Simulation summary

ordered Sc3Te0.5Se1.5 (space group P2_1/m) / DFT (r2SCAN) (remark: the magnetic order is undecided) / net magnetic moment 0.08 μB/atom
HfTi2 (space group P6/mmm), (10-11)-oriented surface / DFT (r2SCAN) (remark: on (10−11), with the saddle 0.84 eV below the gas) / barrier to splitting gaseous H2O in r2SCAN 0.00 eV
double perovskite Ca2AlNbO6 / G0W0 from r²SCAN / computed band gap by G0W0 5.76 eV
In16As15P (space group I-43m) / r²SCAN+rVV10 / computed band gap 0.19 eV
Ca4AsCl5 (space group C2/m) / DFT (r2SCAN) / bulk modulus 24 GPa
Sc6N5 (space group C2/m) / DFT (LDA) / formation energy -2.14 eV/atom
In2SbSe (space group P4/mmm) / DFT (r2SCAN) / volume 26.5 Å³/atom
anosovite-type tantalum(V) nitride, (023)-oriented surface / DFT (r2SCAN) / surface energy 1.29 J/m2